Computed values

crystal, space group, system, method, longitudinal elastic stiffness given to AMSET [GPa]
HgTe₆, "C2, #5", "temperature: 300, bands: hse06, carriers: holes, doping: 19", strained cells' stresses (r2SCAN+rVV10), 43
half-Heusler LuNiBi, -, "temperature: 300, bands: hse06, carriers: holes, doping: 19", strained cells' stresses (r2SCAN), 171
BaThTe₃, "Pnma, #62", "temperature: 900, bands: hse06, carriers: holes, doping: 19", strained cells' stresses (r2SCAN), 47
CuZnAuSiTe4, I-4, "temperature: 300, bands: hse06, carriers: electrons, doping: 19", strained cells' stresses (r2SCAN+rVV10), 90
BiSbTe₃, "R3m, #160", "temperature: 600, bands: hse06, carriers: holes, doping: 19", strained cells' stresses (r2SCAN+rVV10), 56
Ca6Sn2NH, Fm-3m, "temperature: 600, carriers: holes, doping: 19", DFT-r2SCAN, 100
MgHg3Te4, P-43m, "temperature: 600, bands: hse06, carriers: holes, doping: 19", strained cells' stresses (r2SCAN+rVV10), 59
SrY2Te4, P2/m, -, strained cells' stresses (r2SCAN+rVV10), 64